Formula	Symmetry	Case	Method	Result
BaLa$_{2}$O$_{2}$	I4/mmm, tetragonal	at the lattice parameters of BaY$_{2}$O$_{2}$	r2SCAN-L	electronic DOS in a window of about ±0.2 eV centered on the Fermi energy 1.129 states/eV per atom
Y$_{2}$ZnAl	Amm2, orthorhombic	-	HSE12	electronic DOS in a window of about ±0.2 eV centered on the Fermi energy 0.484 states/eV per atom; mean carrier speed at the Fermi energy 4.180 10⁵ m/s
Heusler TiNi$_{2}$Ga	Fm$\bar{3}$m, cubic	-	LDA	electronic DOS in a window of about ±0.2 eV centered on the Fermi energy 0.813 states/eV per atom; mean carrier speed at the Fermi energy 2.904 10⁵ m/s
ZrV3N4	I4/mmm	-	HSEsol	electronic DOS in a window of about ±0.2 eV centered on the Fermi energy 0.605 states/eV per atom